First-principles data

Compound & Symmetry & System & Functional & Highest spin magnetic moment among all atomic sites [μB] \\
\hline
monoclinic V2Bi5O12 & C2/m & magnetic moments reversed on every other (110) plane & HLE17 & 1.085 \\
C5H10N2NiO8 & P-1 & at 2 GPa & r²SCAN+rVV10 & 1.706 \\